{"formula": "BaSrV2S6", "sg": "P-6m2", "xc": "DFT-PBE", "total magnetic moment per atom [μB per atom]": 0.2}
{"formula": "GeMn6Sn", "sg": "P4/mmm, no. 123", "xc": "SevenNet-l3i5 (machine-learned potential)", "remark": "not the ground state; without LO-TO splitting", "ω_max(Γ) [cm^-1]": 269}
{"formula": "AlInO6Zn3", "sg": "R3m, no. 160", "case": "-2% biaxial strain in the (0001) plane", "xc": "DFT-PBEsol", "orientationally averaged effective hole mass (harmonic average) [m0]": 1.123, "E_strained − E_unstrained [meV per atom]": 8.398, "average in-plane stress (σ_xx + σ_yy)/2 (tensile > 0) [GPa]": -5.796}
{"formula": "BiF6Zn", "sg": "R-3, no. 148", "case": "-1.2% uniaxial strain along [0001]", "xc": "DFT-PBEsol", "electronic density of states near the Fermi level (within about 0.2 eV) [states/eV per atom]": 0.241, "E_strained − E_unstrained [meV per atom]": 0.354, "σ_uniaxial (tensile > 0) [GPa]": -0.455}
{"formula": "AuCu3-type LaPd3", "xc": "DFT-PBEsol", "remark": "doubtful", "electronic density of states near the Fermi level (within about 0.2 eV) [states/eV per atom]": 0.241}
{"formula": "SSe3W2", "sg": "Cm, no. 8", "case": "+3% biaxial strain in the (100) plane, other dimensions held", "xc": "HSE06@PBE", "calculated energy gap [eV]": 1.2}
{"formula": "CdHgSSe", "sg": "R3m, no. 160", "case": "-3% biaxial strain in the (0001) plane", "xc": "revPBE", "lowest q = 0 optical phonon frequency ν_opt (minus sign if imaginary) [cm^-1]": 20.27}
{"formula": "Ba6LiN2Na", "sg": "P-6m2, no. 187", "case": "+1% biaxial strain in the (0001) plane", "xc": "MACE-MPA-0 (machine-learned potential)", "atomic volume [Å^3/atom]": 44}
{"formula": "N4NbTa2V", "sg": "P3m1, no. 156", "xc": "DFT (r2SCAN)", "atomic volume [Å^3/atom]": 12}
{"formula": "GeSn7", "sg": "P-43m, no. 215", "xc": "DFT (r2SCAN)", "electronic density of states near the Fermi level (within about 0.2 eV) [states/eV per atom]": 0.042, "shear modulus (VRH average) [GPa]": 26.74, "polycrystalline Young's modulus (Hill) [GPa]": 67.15, "c11 [GPa]": 71.27, "c12 [GPa]": 33.03, "c44 [GPa]": 33.48}
{"formula": "La7Ni3", "sg": "P6_3mc, no. 186", "xc": "DFT-PBE", "electronic density of states near the Fermi level (within about 0.4 eV) [states/eV per atom]": 1.168}
{"formula": "NaGeNO", "sg": "Pca21", "case": "+1.5% shear strain between [001] and [010]", "xc": "DFT-PBE", "E_strained − E_unstrained [meV per atom]": 0.387, "shear stress τ [GPa]": 0.604}
{"formula": "In2GaAlO6", "sg": "R3", "xc": "SevenNet-0 (machine-learned potential)", "c44 [GPa]": 62.32, "isotropic Poisson ratio (VRH)": 0.324, "longitudinal sound velocity v_l (polycrystalline) [km s⁻¹]": 6.523, "aggregate shear-wave velocity V_S [km s⁻¹]": 3.329, "θ_D^el [K]": 495.7}
{"formula": "NbO6ScSn2", "sg": "P4/mmm, no. 123", "xc": "DFT-PBEsol", "density [g cm⁻³]": 5.975, "mean NN distance [Å]": 2.126, "lattice parameter a [Å]": 4.022, "lattice parameter c [Å]": 8.098, "average distance from the Sn site to its 12 nearest neighbors [Å]": 2.861}
{"formula": "melilite-type Ge2MgO7Sr2", "case": "+0.5% uniaxial strain along [001]", "xc": "DFT-PBE", "m_e* [m0]": 0.40}
{"formula": "BaO6PbZr2", "sg": "Amm2, no. 38", "case": "+1.2% biaxial strain in the (001) plane", "xc": "DFT-PBEsol", "longest O bond length in the first coordination shell [Å]": 2.182, "lattice strain perpendicular to the (001) planes [%]": -0.905}